Within r2SCAN, interstitial Ti in zinc-blende InP (F-43m) (in the lowest form on its migration path) (remark: this method missed its lab check) is found to have an isotropic principal value of the elastic dipole (positive if it expands the crystal) (charge +4, Fermi level at the valence band top) of 12.9 eV.

Within optB86b-vdW on r2SCAN geometries, Pt on Ni's site in Ni2Al3 (P-3m1) (remark: not checked against measurements) is found to have a solution energy (against bulk Pt and bulk Ni) of -0.72 eV.

the reaction SiF2CH3* → CH3* + SiF2* on Si/Ti-terminated C54-TiSi2(131) (axes a < b < c) was studied in harmonic transition-state theory on optB88-vdW//rev-vdW-DF2 (remark: the same calculation in rev-vdW-DF2 missed its lab check on barriers), where its log10 of the forward rate constant in s⁻¹ (200 °C) equals 6.0, its log10 of the forward rate constant in s⁻¹ (300 °C) equals 7.3, its log10 of the forward rate constant in s⁻¹ (400 °C) equals 8.2 and its log10 of the backward rate constant in s⁻¹ (300 °C, per site at unit coverages) equals 9.5.

Within r2SCAN molecular dynamics, a lattice Al atom given an initial recoil energy in AlSb (F4̄3m) (one 15.7 eV recoil event along [1 1 0.17] in a 144-atom cell at 0 K, 4-fold coordinated by Sb, launched 28° from the vector to a bonded neighbour, initial line of flight passing 0.5 Å from the Al atom 4.3 Å ahead) is found to have a potential energy over the perfect crystal's (at 36 fs) of 4.23 eV, a potential energy over the perfect crystal's (at 53.74 fs) of 9.04 eV, a potential energy over the perfect crystal's (at 81.68 fs) of 7.98 eV, a potential energy over the perfect crystal's (at 122.09 fs) of 10.54 eV, a potential energy over the perfect crystal's (at 182.39 fs) of 13.07 eV and a potential energy over the perfect crystal's (at 273.4 fs) of 10.55 eV.

Within DD-PBE0 on HSE06 geometries, Zr on Al's site next to Zr on Al's site in alpha-Al2O3 (R-3c) (charge -1, spin 1/2, about Ci symmetry, nucleus: O with 3 Al at 1.82 to 2.11 Å and 1 Zr at 2.15 Å, 2.15 Å from the atom with the most spin, mean of 2 alike) is found to have an isotropic ¹⁷O hyperfine coupling a of -2.86 MHz, an axial ¹⁷O hyperfine coupling b (A∥ = a + 2b) of -3.95 MHz, a quadrupole coupling eQVzz/h of ¹⁷O of 2.86 MHz and a net spin on the atom (in its Voronoi cell) of 0.045 electrons.

Within r2SCAN, Re diffusion by exchange with a vacancy in NTi₂ (P4₂/mnm) (on the Ti sublattice, in a pair with one Ti vacancy) is found to have a magnetic moment of Re (at the transition state) of 0.69 μB, a relaxation volume (at the transition state) of -1.8 Å³, a shortest Re-N distance (at the transition state) of 2.02 Å and a shortest Re-Ti distance (at the transition state) of 2.57 Å.

A surface Ti atom (bonded to 5 N, and to Cl of the adsorbate; level with the adsorbate-free surface's top heavy atom; one of 4 alike) beside intact adsorbed GeCl4 on clean TiN(100) surface (surface concentration Γ = 0.86 nm⁻²) was studied in PBEsol ΔSCF on r2SCAN+rVV10 geometries (remark: its lab check passed, but had no case like this; partly dissociated, with a bond stretched by over 18%; its calibration, in a metal, may not carry over), where its core-level Ti 2p3/2 binding energy (from the Fermi level, calibrated to one measured line) equals 454.99 eV.

Within RPBE on r2SCAN geometries, Fe on the Zr site in Si₂Zr (Cmcm) (remark: not checked against measurements; may not be converged with the cell's size) is found to have a solution energy (against bulk Fe and bulk Zr) of 3.09 eV.

An unsupported (111) film with a thickness of 0.62 nm, made of Cu (Fm3̄m) (3 atomic layers thick, top surface covered by an ordered oxygen overlayer at 9 atoms nm⁻², T = 300 K, current ∥ [12̄1]) was studied in PBEsol on rescaled r2SCAN geometries (remark: not checked against measurements; functionals differ widely on its moments), where its ballistic conductance per width (Fermi level shifted by +0.1 eV) equals 5.43 G₀/nm.

Within B3LYP-D4/C-PCM, the third intermediate in the aqueous oxidation of the Ge-Si bond of Ge(OH)3-SiH3 (a cluster model of SiGe) by peracetic acid with HF (3 further explicit waters, etchant at 1 mol/L, its parts already together, multistep oxidation; at this point: with the bond whole) is found to have a Ge-Si distance (bond to the leaving group) of 2.460 Å.

Within optB88-vdW//rev-vdW-DF2, CH₃OH* → CH₃* + OH* over Ru(0001) precovered with 1,3-cyclohexadiene at 1.9 nm⁻² (1.59 nm² cell, chd: 1,3-cyclohexadiene) (remark: the same calculation in rev-vdW-DF2 missed its lab check on clean surfaces' barriers; a structure isn't fully relaxed) is found to have an activation barrier from the adsorbed reactant of 1.47 eV, a reverse activation barrier from the separately adsorbed products of 2.24 eV and an energy of the transition state relative to the gas-phase reactant of 0.72 eV.

non-polar orthorhombic (Pbcn) HfO2 with Sc on 6.25% of the cation sites and P on 6.25% of the cation sites (stress-free, one quasi-random Hf28Sc2P2O64 cell) was studied in r2SCAN+rVV10 (remark: not checked against measurements), where its energy relative to the polar Pca21 phase equals 52.4 meV per formula unit.

Within HSE06, Nb on the Hf site neighboring a missing O atom in m-HfO₂ (charge -1, spin 1, on the O site with 4 Hf at a mean 2.20 Å, about C1 symmetry, nucleus: O with 3 Hf at 2.14 to 2.17 Å and 1 Nb at 2.24 Å, 2.24 Å from the atom with the most spin) is found to have an isotropic ¹⁷O hyperfine coupling a of 0.96 MHz, an axial ¹⁷O hyperfine coupling b (A∥ = a + 2b) of 1.88 MHz, a net spin on the atom (in its Voronoi cell) of 0.064 electrons and a net p spin on the atom (in its PAW sphere) of 0.009 electrons.

the first transition state in the aqueous oxidation of the Si-Ge bond of Si(GeH3)(OH)F-GeH3 (a cluster model of SiGe) by peracetic acid (3 further explicit waters, etchant at 1 mol/L, multistep oxidation; at this point: Si-O forms and H transfer) was studied in ωB97M-V/SMD//B3LYP-D4, where its Si-Ge Wiberg bond order (bond to the leaving group) equals 0.92, its intrinsic atomic orbital charge on the central Si equals 1.17 e, its intrinsic atomic orbital charge on the leaving Ge equals 0.17 e and its Si-O Wiberg bond order (forming bond) equals 0.26.

The reaction Hf* + F* + Si(CH3)3(OCH3)(g) → Hf(OCH3)* + SiF(CH3)3(g) at a top Hf atom (originally bonded to 6 F) on HfF₄(1̄11) surface (simulation cell with a 1.78 nm² cross-section parallel to the surface) was studied in ωB97M-V//r2SCAN+rVV10 (remark: not checked against measurements), where its reaction energy of the ligand's uptake equals -0.47 eV.

Si(OH)₃–OSi(OH)₃ + H₃O⁺(aq) (Si–O acid hydrolysis, SiO₂ cluster model) (with 6 extra explicit water molecules and 1 M etchant, via an associative route) was studied in ωB97M-V/SMD//B3LYP-D4 (remark: this method missed its lab check; a lower path may exist; probably too high, as the hydronium must stay beside the bond), where its Gibbs energy barrier at 25 °C (largest rise from the reactants or any minimum reached first) equals 75.9 kJ/mol, its log10 of the Eyring rate per bond in s⁻¹ (25 °C, 1 mol/L of etchant) equals -0.5 and its log10 of the second-order Eyring rate constant per bond in L mol⁻¹ s⁻¹ (25 °C, dilute limit) equals -0.5.

Within rev-vdW-DF2 with spin-orbit coupling, Te-Ga-Ga-Se-Se-Ga-Ga-Te (bottom to top) Ga₂SeTe bilayer of GaSe-type layers in AbbA BccB stacking (site letters run upward through the stack, cations lowercase and anions uppercase) (remark: not checked against measurements) is found to have a valence band maximum relative to the vacuum above (at Γ) of -4.981 eV, a share of the valence band maximum on layer 1 from the bottom of 0.00 %, a share of the valence band maximum on layer 2 from the bottom of 100 %, a conduction band minimum relative to the vacuum above (at Γ) of -4.199 eV, a share of the conduction band minimum on layer 1 from the bottom of 47 % and a share of the conduction band minimum on layer 2 from the bottom of 53 %.

Au on Sc's site in ScAl7N8 (Cm) (an ordered alloy) was studied in r2SCAN with HSE06 band edges (remark: spin-orbit coupling matters here, and is left out; less sure for a partly filled d or f shell; the host's gap may be too narrow), where its transition level above valence band (+1/0) equals 1.68 eV, its transition level below conduction band (+1/0) equals 3.67 eV, its transition level above valence band (0/-1) equals 2.46 eV, its transition level below conduction band (0/-1) equals 2.89 eV, its transition level above valence band (-1/-2) equals 3.03 eV and its transition level below conduction band (-1/-2) equals 2.31 eV.

Within transition-state theory with Eckart tunneling on ωB97M-V//ωB97X-D3(BJ), the gas-phase oxidative addition Rh(MeCp) + CH3OH → RhH(CH3O)(MeCp) (remark: this method missed its lab check on rates; needs a change of spin, so may be far slower; another path, which needs no crossing of spins, may set the rate; may be far slower at low pressure) is found to have a log10 of the reaction probability per collision (100 °C, singlet path, high-pressure limit) of -8.0, a log10 of the reaction probability per collision (200 °C, singlet path, high-pressure limit) of -7.7, a log10 of the reaction probability per collision (300 °C, singlet path, high-pressure limit) of -7.5 and a log10 of the reaction probability per collision (400 °C, singlet path, high-pressure limit) of -7.3.

Within HSE06 (partly with r2SCAN force constants) + T-matrix, interstitial O in wurtzite GaN (P63mc) (charge +1, 1 unpaired electron) (remark: not checked against measurements; the defect's scattering is probably a little low; a charged defect's resonance can depend on the cell's size; leaves out scattering by the defect's spin or reorientation; from a small supercell, whose images affect the defect strongly) is found to have a lowest resonant phonon-scattering frequency (sharp or broad, from the scattering phase shifts) of 4.1 THz.

Within HSE06, Mg on the Cu site in Cu₂O (Pn3̄m) (total magnetic moment 1 μB for q = 0 and 0 μB for q = -1, metastable configuration at q = -1) (remark: it has rearranged away from the named sites; one charge would lose its carrier to a band) is found to have a transition level above valence band (0/-1) of 2.12 eV and a transition level below conduction band (0/-1) of -0.09 eV.

the aqueous half-reaction [TiCl4(H2O)2] + e⁻ ⇌ [TiCl4(H2O)2]⁻ was studied in LC-ωPBE-D3(BJ)/SMD//B3LYP-D4 with no outer waters and a literature proton hydration energy (remark: the same calculation in ωB97M-V/SMD missed its lab check; the method's mean absolute error on like measurements is 0.44 V), where its standard reduction potential vs SHE equals 0.75 V.

An ordered monolayer of the thiol C11H24OS (R-SH → RS* + ½ H2, R = 11-hydroxyundecyl) on Ir(111) (clean surface) (coverage 5.24 molecules nm⁻², 1 per surface cell) was studied in rev-vdW-DF2 (remark: this kind of calculation missed its lab check; such changes were mostly too negative), where its change in work function on coating equals -2.11 eV.

Within ωB97M-V//r2SCAN+rVV10, the reaction YH* + F* + SiH4(g) → YH2* + SiH3F(g) at a top Y atom (originally bonded to 3 O and 3 F) on Y₂O₃(111) (bixbyite, Ia-3, fluorinated surface, 3.1 F/nm²) (simulation cell with a 1.94 nm² cross-section parallel to the surface) (remark: not checked against measurements) is found to have a reaction energy of the ligand's uptake of 1.28 eV.

Within RPBE//rev-vdW-DF2, the reaction Pt(CH3)3Cp(g) + 23 H2O2(g) → Pt(s) + 8 CO2(g) + 30 H2O(g) (remark: this method missed its lab check, putting depositions too far uphill) is found to have an electronic reaction energy of -74.24 eV, a reaction free energy with each gas at 1 bar (200 °C) of -83.45 eV, a reaction free energy with each gas at 1 bar (300 °C) of -85.28 eV and a reaction free energy with each gas at 1 bar (400 °C) of -87.05 eV.

Pd on the Ti site in rutile O₂Ti (charge +2, spin 1, about Cs symmetry, nucleus: O with 3 Ti at 1.93 to 2.10 Å, 2.69 Å from the atom with the most spin) was studied in r2SCAN on HSE06 geometries (remark: a lower, rearranged state exists; in a test radical the isotropic part was over 25% off the all-electron value), where its isotropic ¹⁷O hyperfine coupling a equals -8.28 MHz and its axial ¹⁷O hyperfine coupling b (A∥ = a + 2b) equals 3.82 MHz.

Within r2SCAN on HSE06 geometries, Bi on the Si site in sinoite (N₂OSi₂) (charge 0, spin 1/2, about C1 symmetry, nucleus: N with 2 Si at 1.69 to 1.70 Å and 1 Bi at 2.12 Å, 3.46 Å from the atom with the most spin) (remark: in a test radical the isotropic part was over 25% off the all-electron value) is found to have an isotropic ¹⁴N hyperfine coupling a of 22.6 MHz and an axial ¹⁴N hyperfine coupling b (A∥ = a + 2b) of 3.62 MHz.

Within PBEsol ΔSCF on HSE06 geometries, an O atom (bonded to 3 Si at 1.79 to 1.84 Å; 3.9 Å from the defect's centre; 4.8 Å into the amorphous SiO2 from the other interface) at an O vacancy (charge +2; 6.2 Å into the amorphous SiO2 from the interface) in a stack of m-HfO₂(001)/a-SiO₂ heterostructure (remark: atoms' shifts narrowly missed their lab check; one small model of the interface; includes a wider rearrangement of the stack; not converged with the cell's size; includes this model's interface dipole) is found to have a core-level O 1s binding-energy shift (relative to the mean line inside the monoclinic HfO2 without the defect) of 4.11 eV, an initial-state part of the O 1s shift (relative to the mean line inside the monoclinic HfO2 without the defect) of 2.96 eV and a final-state (screening) part of the O 1s shift (relative to the mean line inside the monoclinic HfO2 without the defect) of 1.15 eV.

The reaction Si-O + NH3 → Si-NH2 + H-O of one molecule with one Si-O bond in vitreous Hf₂Si₂O₅N₂ (at one 1.61 Å bond picked for a low product, with the attacked Si bonded to 3 O and 1 N, and the leaving O to 1 Si and 1 Hf at an angle of 97° to the bond) was studied in r2SCAN+rVV10 (remark: a learned potential made the glass; other bonds change too), where its zero-point correction to the energy of the molecule beside the bond before it reacts (relative to the free gas and the empty glass) equals 0.16 eV and its zero-point correction to the reaction energy (from the free gas and the empty glass) equals 0.12 eV.

The reaction Si-O + HF → Si-F + H-O of one molecule with one Si-O bond in vitreous Y₂Si₂O₇ (for one 1.64 Å Si–O bond chosen for a low-energy transition state, attacked Si bonded to 4 O, leaving O bonded to 1 Si and 2 Y at 106° and 147° to that bond) was studied in r2SCAN+rVV10 (remark: this method missed its lab check on reaction energies; a learned potential made the glass; other bonds change too; the search is unsure in glasses with a metal; the molecule splits at another bond first), where its free energy of reaction (each gas at 1 bar, 25 °C) equals -0.05 eV, its free energy of reaction (each gas at 1 bar, 400 °C) equals 0.53 eV and its free energy of reaction (each gas at 1 bar, 900 °C) equals 1.28 eV.

Within r2SCAN+rVV10//rev-vdW-DF2, dissociation of adsorbed SiIN(CH₃)₂ into adsorbed N(CH₃)₂ and SiI on the (110) surface of tetragonal MoSi₂, Mo/Si-terminated (remark: the same calculation in rev-vdW-DF2 missed its lab check; an adsorbate has partly split) is found to have an activation barrier from the adsorbed reactant of 1.12 eV.

Within TASK, an As vacancy near the interface of Al2O3 on In0.5Ga0.5As(110) (0.6 Å into the In0.5Ga0.5As from interface 1, the upper (110) face of In0.5Ga0.5As against Al2O3, at a site bonded to 1 Al + 2 Ga + 1 In) (remark: one site in one model; shallow levels aren't counted; includes a wider rearrangement of the stack) is found to have a stable charge with the Fermi level at the VBM of In0.5Ga0.5As of 1 e and a stable charge with the Fermi level at the CBM of In0.5Ga0.5As of -1 e.